DFT results

compound, space group, functional, result
Ca8Ag2Bi, C2/m, r2SCAN, unscreened plasma energy of the conduction electrons 2.46 eV; smallest principal value of unscreened ħω_p 2.18 eV; energy of the lowest-lying plasmon 9.95 eV; negative of the ratio of the real to the imaginary part of the permittivity at 633 nm 0.83; αs (opaque sample) 39 %; visible light transmission (VLT) through a 10 nm film 49 %
MgAg4Ga, P4/mmm, r2SCAN, unscreened plasma energy of the conduction electrons 7.80 eV; energy of the lowest-lying plasmon 9.07 eV; negative of the ratio of the real to the imaginary part of the permittivity at 633 nm 0.95; αs (opaque sample) 18 %; visible light transmission (VLT) through a 10 nm film 26 %; width of the photon-energy range with hyperbolic dispersion 0.00 eV
Rh7 Sc1, Fm-3m, r2SCAN, unscreened plasma energy of the conduction electrons 6.98 eV; energy of the lowest-lying plasmon 9.65 eV; negative of the ratio of the real to the imaginary part of the permittivity at 633 nm 1.2; αs (opaque sample) 20 %; visible light transmission (VLT) through a 10 nm film 16 %; average interband ε₂ between 800 and 2500 nm 84
Hf1 N1 Ta1, P3m1, r2SCAN, unscreened plasma energy of the conduction electrons 3.59 eV; smallest principal value of unscreened ħω_p 3.29 eV; energy of the lowest-lying plasmon 20.17 eV; αs (opaque sample) 46 %; visible light transmission (VLT) through a 10 nm film 25 %; width of the photon-energy range with hyperbolic dispersion 0.00 eV
D023 MnPd3, I4/mmm, r2SCAN, unscreened plasma energy of the conduction electrons 3.94 eV; smallest principal value of unscreened ħω_p 2.69 eV; energy of the lowest-lying plasmon 8.25 eV; negative of the ratio of the real to the imaginary part of the permittivity at 633 nm 0.27; αs (opaque sample) 35 %; visible light transmission (VLT) through a 10 nm film 21 %
Cu3 In1 Y2, Fmmm, r2SCAN, unscreened plasma energy of the conduction electrons 4.41 eV; smallest principal value of unscreened ħω_p 4.27 eV; energy of the lowest-lying plasmon 12.40 eV; negative of the ratio of the real to the imaginary part of the permittivity at 633 nm 1.2; αs (opaque sample) 32 %; visible light transmission (VLT) through a 10 nm film 48 %
Ga1 Hg1 N2 Ti4, P-6m2, r2SCAN, unscreened plasma energy of the conduction electrons 2.43 eV; smallest principal value of unscreened ħω_p 1.61 eV; energy of the lowest-lying plasmon 14.96 eV; negative of the ratio of the real to the imaginary part of the permittivity at 633 nm 0.01; αs (opaque sample) 43 %; visible light transmission (VLT) through a 10 nm film 23 %
YNbC2, Pnma, r2SCAN, unscreened plasma energy of the conduction electrons 2.87 eV; smallest principal value of unscreened ħω_p 2.46 eV; energy of the lowest-lying plasmon 14.62 eV; αs (opaque sample) 53 %; visible light transmission (VLT) through a 10 nm film 31 %; width of the photon-energy range with hyperbolic dispersion 0.00 eV
Cu2AuGeSe4, I-42m, r2SCAN, unscreened plasma energy of the conduction electrons 2.71 eV; smallest principal value of unscreened ħω_p 2.62 eV; energy of the lowest-lying plasmon 16.25 eV; αs (opaque sample) 68 %; visible light transmission (VLT) through a 10 nm film 62 %; width of the photon-energy range with hyperbolic dispersion 0.00 eV
La1 Sr2 Zn1, P4mm, r2SCAN, unscreened plasma energy of the conduction electrons 1.72 eV; smallest principal value of unscreened ħω_p 1.18 eV; energy of the lowest-lying plasmon 9.55 eV; negative of the ratio of the real to the imaginary part of the permittivity at 633 nm 0.61; αs (opaque sample) 40 %; visible light transmission (VLT) through a 10 nm film 40 %
La2 O1 Pt2 Sc2, I4/mmm, r2SCAN, unscreened plasma energy of the conduction electrons 3.57 eV; smallest principal value of unscreened ħω_p 3.34 eV; energy of the lowest-lying plasmon 11.95 eV; αs (opaque sample) 45 %; visible light transmission (VLT) through a 10 nm film 36 %; width of the photon-energy range with hyperbolic dispersion 0.00 eV
Au3In2Ga2, C2/m, r2SCAN, unscreened plasma energy of the conduction electrons 6.13 eV; smallest principal value of unscreened ħω_p 5.08 eV; energy of the lowest-lying plasmon 10.75 eV; negative of the ratio of the real to the imaginary part of the permittivity at 633 nm 0.76; αs (opaque sample) 26 %; visible light transmission (VLT) through a 10 nm film 18 %
Ag1 Al2 La1, R-3m, r2SCAN, unscreened plasma energy of the conduction electrons 3.60 eV; smallest principal value of unscreened ħω_p 3.08 eV; energy of the lowest-lying plasmon 12.39 eV; negative of the ratio of the real to the imaginary part of the permittivity at 633 nm 0.16; αs (opaque sample) 38 %; visible light transmission (VLT) through a 10 nm film 20 %
LaPdGeP, P4/nmm, r2SCAN, unscreened plasma energy of the conduction electrons 3.77 eV; smallest principal value of unscreened ħω_p 2.10 eV; energy of the lowest-lying plasmon 15.28 eV; αs (opaque sample) 57 %; visible light transmission (VLT) through a 10 nm film 33 %; width of the photon-energy range with hyperbolic dispersion 0.00 eV
Rh6 Sb1 Sn1, Fm-3m, r2SCAN, unscreened plasma energy of the conduction electrons 3.92 eV; energy of the lowest-lying plasmon 18.71 eV; αs (opaque sample) 37 %; visible light transmission (VLT) through a 10 nm film 12 %; average interband ε₂ between 800 and 2500 nm 38
Rh2Pt, Immm, r2SCAN, unscreened plasma energy of the conduction electrons 8.86 eV; smallest principal value of unscreened ħω_p 8.67 eV; negative of the ratio of the real to the imaginary part of the permittivity at 633 nm 1.2; αs (opaque sample) 17 %; visible light transmission (VLT) through a 10 nm film 12 %; width of the photon-energy range with hyperbolic dispersion 0.00 eV
Ga2 Pd5 Y1, Immm, r2SCAN, unscreened plasma energy of the conduction electrons 4.53 eV; smallest principal value of unscreened ħω_p 3.60 eV; negative of the ratio of the real to the imaginary part of the permittivity at 633 nm 0.25; αs (opaque sample) 38 %; visible light transmission (VLT) through a 10 nm film 21 %; width of the photon-energy range with hyperbolic dispersion 0.00 eV
Ag1 Ga1 Mg1, P-62m, r2SCAN, unscreened plasma energy of the conduction electrons 5.73 eV; smallest principal value of unscreened ħω_p 5.31 eV; energy of the lowest-lying plasmon 11.12 eV; negative of the ratio of the real to the imaginary part of the permittivity at 633 nm 0.27; αs (opaque sample) 26 %; visible light transmission (VLT) through a 10 nm film 13 %
Ni1 Sb2 Sc6, P-62m, r2SCAN, unscreened plasma energy of the conduction electrons 2.23 eV; smallest principal value of unscreened ħω_p 1.50 eV; energy of the lowest-lying plasmon 14.80 eV; αs (opaque sample) 52 %; visible light transmission (VLT) through a 10 nm film 35 %; width of the photon-energy range with hyperbolic dispersion 0.00 eV
Li4Tl3Pb, I4/mmm, r2SCAN, unscreened plasma energy of the conduction electrons 7.37 eV; smallest principal value of unscreened ħω_p 6.87 eV; energy of the lowest-lying plasmon 10.68 eV; negative of the ratio of the real to the imaginary part of the permittivity at 633 nm 5.7; αs (opaque sample) 8 %; visible light transmission (VLT) through a 10 nm film 37 %
In1 La1 Pt2, R-3m, r2SCAN, unscreened plasma energy of the conduction electrons 5.35 eV; smallest principal value of unscreened ħω_p 3.95 eV; energy of the lowest-lying plasmon 11.66 eV; negative of the ratio of the real to the imaginary part of the permittivity at 633 nm 0.23; αs (opaque sample) 40 %; visible light transmission (VLT) through a 10 nm film 36 %
Pt4 Rh4 Sn1, I4/mmm, r2SCAN, unscreened plasma energy of the conduction electrons 5.60 eV; smallest principal value of unscreened ħω_p 5.48 eV; negative of the ratio of the real to the imaginary part of the permittivity at 633 nm 0.65; αs (opaque sample) 25 %; visible light transmission (VLT) through a 10 nm film 17 %; width of the photon-energy range with hyperbolic dispersion 0.00 eV
Ga1 Y1 Zn2, Amm2, r2SCAN, unscreened plasma energy of the conduction electrons 3.80 eV; smallest principal value of unscreened ħω_p 3.24 eV; energy of the lowest-lying plasmon 13.94 eV; αs (opaque sample) 41 %; visible light transmission (VLT) through a 10 nm film 17 %; width of the photon-energy range with hyperbolic dispersion 0.00 eV
Na2Pt3In, R-3m, r2SCAN, unscreened plasma energy of the conduction electrons 4.75 eV; smallest principal value of unscreened ħω_p 4.59 eV; negative of the ratio of the real to the imaginary part of the permittivity at 633 nm 0.41; αs (opaque sample) 38 %; visible light transmission (VLT) through a 10 nm film 29 %; width of the photon-energy range with hyperbolic dispersion 0.00 eV